Computed values

At the RS-DDH level, monoclinic Mg2Zn8Se2Te3S5 in No. 6 shows a calculated band gap of 2.24 eV.

According to HSE06, the orthorhombic LaSn(001) surface in No. 63 (6.6 Å thick) has a calculated band gap of 0.00 eV.